| crystal | case | theory | remark | result |
|---|---|---|---|---|
| Ta(C₂H₃O₂)₂(OH)₃(aq) + H₂O = TaO(C₂H₃O₂)₂(OH)₂(H₂O)⁻ + H⁺ | ligand, in any protonation state: acetate | ωB97M-V/C-PCM//B3LYP-D4 with no outer waters and a literature proton hydration energy | the same calculation in ωB97M-V/SMD missed its lab check | acid dissociation exponent at 25 °C 4.3 |
| reaction [Ca(C₅H₇O₂)(H₂O)₅]⁺ ⇌ [Ca(C₅H₇O₂)(OH)(H₂O)₃] + H₂O + H⁺ in aqueous solution | ligand, in any protonation state: acetylacetonate | r2SCAN-D4/SMD//B3LYP-D4 with no outer waters and a literature proton hydration energy | the same calculation in ωB97M-V/SMD missed its lab check; the method's mean absolute error on like measurements is 4.0 log units | acid dissociation exponent at 25 °C 16.1 |
| the aqueous equilibrium [La(C2H3O2)(H2O)8]²⁺ ⇌ [La(C2H3O2)(OH)(H2O)7]⁺ + H⁺ | ligand, in any protonation state: acetate | ωB97M-V/SMD//B3LYP-D4 with no outer waters and a literature proton hydration energy | this method missed its lab check; the method's mean absolute error on like measurements is 4.1 log units | acid dissociation exponent at 25 °C 11.9; standard-state reaction Gibbs free energy (25 °C) 68.1 kJ mol⁻¹ |
| the aqueous equilibrium [Ca(C4H5O6)(H2O)7]⁺ ⇌ [Ca(C4H4O6)(H2O)5] + 2 H2O + H⁺ | ligand, in any protonation state: L-tartrate | r2SCAN-D4/SMD//B3LYP-D4 with 12 explicit outer waters | the same calculation in ωB97M-V/SMD missed its lab check; the method's mean absolute error on like measurements is 2.6 log units | acid dissociation exponent at 25 °C -2.4 |
| the aqueous equilibrium [Ru(C5H7O2)(H2O)4]⁺ ⇌ [Ru(C5H7O2)(OH)(H2O)3] + H⁺ | ligand, in any protonation state: acetylacetonate | r2SCAN-D4/SMD//B3LYP-D4 with 12 explicit outer waters | the same calculation in ωB97M-V/SMD missed its lab check; the method's mean absolute error on like measurements is 2.6 log units | acid dissociation exponent at 25 °C 6.4 |
| the aqueous equilibrium [Ru(C3H2O4)(H2O)4] + H2O ⇌ [Ru(C3H2O4)(OH)(H2O)4]⁻ + H⁺ | ligand, in any protonation state: malonate | ωB97M-V/SMD//B3LYP-D4 with 12 explicit outer waters plus a DLPNO-CCSD(T) correction found without them | the same calculation in ωB97M-V/SMD missed its lab check; the method's mean absolute error on like measurements is 1.9 log units | acid dissociation exponent at 25 °C 15.2 |
| the aqueous equilibrium [Fe(C2HO4)(H2O)4]⁺ ⇌ [Fe(C2O4)(H2O)4] + H⁺ | ligand, in any protonation state: oxalate | LC-ωPBE-D3(BJ)/SMD//B3LYP-D4 with no outer waters and a literature proton hydration energy | the same calculation in ωB97M-V/SMD missed its lab check; the method's mean absolute error on like measurements is 4.1 log units | acid dissociation exponent at 25 °C 1.6 |
| dissociation of aqueous [Ce(C₄H₅O₆)(H₂O)₆]²⁺ into [Ce(C₄H₄O₆)(H₂O)₆]⁺ and H⁺ | ligand, in any protonation state: L-tartrate | ωB97M-V/SMD//B3LYP-D4 with no outer waters and a literature proton hydration energy | this method missed its lab check; the method's mean absolute error on like measurements is 4.1 log units | acid dissociation exponent at 25 °C -1.8; standard-state reaction Gibbs free energy (25 °C) -10.5 kJ mol⁻¹ |